Formula, Case, Method, Remark, Segregation energy from an interstitial site in bulk TaN (negative if bound) (most stable site) [eV]
O interstitial at the (10-12) twin boundary in WC-type TaN, A = 0.69 nm² per solute, DFT (PBEsol), not checked against measurements, -3.37